Simulation summary

Mg2Zn3Se3Te2 (R3m) by SevenNet-0 (machine-learned potential) => frequency of the lowest Γ-point optical mode (negative values denote imaginary frequencies) 30.50 cm-1
IrCo8 (#139) by GGA-PBEsol => frequency of the lowest Γ-point optical mode (negative values denote imaginary frequencies) 132.2 cm-1
ZnAs2Te (#160) by r2SCAN+D3(BJ) => frequency of the lowest Γ-point optical mode (negative values denote imaginary frequencies) 50.46 cm-1
SrMoTeO6 (P312) by HSE => frequency of the lowest Γ-point optical mode (negative values denote imaginary frequencies) -256.2 cm-1
TiCo8 (#139) by MEAM (force field) => frequency of the lowest Γ-point optical mode (negative values denote imaginary frequencies) 138.9 cm-1
ordered CaAl1.5Ga2.5 (#38) by PET-OMAD-S (machine-learned potential) => frequency of the lowest Γ-point optical mode (negative values denote imaginary frequencies) -33.15 cm-1
ScIrCoSn (#216) by GGA-PBEsol => frequency of the lowest Γ-point optical mode (negative values denote imaginary frequencies) 147.9 cm-1
IrTl2SbO8 (#65) by MACE-MPA-0 (machine-learned potential) => frequency of the lowest Γ-point optical mode (negative values denote imaginary frequencies) 47.28 cm-1
BaSrPBr (#160) by N12 => frequency of the lowest Γ-point optical mode (negative values denote imaginary frequencies) 63.78 cm-1
CoMoSe4 (#13) by GGA-PBEsol => frequency of the lowest Γ-point optical mode (negative values denote imaginary frequencies) 96.81 cm-1
Tl3SeO4F (#140) by SevenNet-0 (machine-learned potential) => frequency of the lowest Γ-point optical mode (negative values denote imaginary frequencies) -61.41 cm-1
Ag3SeO3F3 (#146) by SevenNet-0 (machine-learned potential) => frequency of the lowest Γ-point optical mode (negative values denote imaginary frequencies) 17.98 cm-1
Cd5MgS5Te (#156) by GGA-PBEsol => frequency of the lowest Γ-point optical mode (negative values denote imaginary frequencies) 22.71 cm-1
Au2InSb (#123) by optB88-vdW => frequency of the lowest Γ-point optical mode (negative values denote imaginary frequencies) 20.69 cm-1
LaSnO2Br (#107) by GGA-PBEsol => frequency of the lowest Γ-point optical mode (negative values denote imaginary frequencies) 90.13 cm-1
BaCuIn (#12) by PET-OMat-S (machine-learned potential) => frequency of the lowest Γ-point optical mode (negative values denote imaginary frequencies) 60.04 cm-1
Ba2Ir2Al7Sn (P2/m) by MACE-MPA-0 (machine-learned potential) => frequency of the lowest Γ-point optical mode (negative values denote imaginary frequencies) 42.48 cm-1
Rh6Cu3AlIn2 (#12) by GGA-PBEsol => frequency of the lowest Γ-point optical mode (negative values denote imaginary frequencies) 56.70 cm-1
RuPtAgAl (#216) by rVV10 => frequency of the lowest Γ-point optical mode (negative values denote imaginary frequencies) 100.2 cm-1
ordered Mn8Sn0.5Ge0.5 (#12) by PET-OMat-S (machine-learned potential) => frequency of the lowest Γ-point optical mode (negative values denote imaginary frequencies) 82.15 cm-1
UNiCu4 (F-43m) by MACE-MPA-0 (machine-learned potential) => frequency of the lowest Γ-point optical mode (negative values denote imaginary frequencies) 88.44 cm-1
carbon dioxide (CO2) (#167) by PET-OMAD-S+D3(BJ) (machine-learned potential) => frequency of the lowest Γ-point optical mode (negative values denote imaginary frequencies) 10.62 cm-1
CeCu2Si2 (#139), under 12 GPa by r²SCAN => frequency of the lowest Γ-point optical mode (negative values denote imaginary frequencies) 98.48 cm-1
GdCu2Al3 (#191) by GGA-PBEsol => frequency of the lowest Γ-point optical mode (negative values denote imaginary frequencies) 121.0 cm-1